Calculated properties

Task: estimate the PBEsol result for Cd4MgS3Te2 (R3m).
Answer: formation energy from the elements -0.6 eV/atom

Task: estimate the HSE06 result for GaZn (R-3m, No. 166).
Answer: cell volume per atom 17 Å³/atom

Task: estimate the r2SCAN result for Nb3B4 (Immm, No. 71) (strained +4.5% in shear between [010] and [001]).
Answer: D(E) averaged from about 0.2 eV below to about 0.2 eV above EF 0.286 states/eV per atom, strain energy 15.89 meV per atom and τ 10.78 GPa

Task: estimate the HSE06 result for GaAlFe4B4 (C2/m, No. 12).
Answer: D(E) averaged from about 0.4 eV below to about 0.4 eV above EF 0.191 states/eV per atom, spin polarization P close to the Fermi level -34.77 %, highest Γ-point phonon frequency of the simulation cell 892.2 cm^-1, largest single-site spin moment (m_max) 1.862 μ_B and excess enthalpy over a mechanical mixture of Cmmm Fe2AlB2 and Cmmm Fe2GaB2 -0.565 meV per atom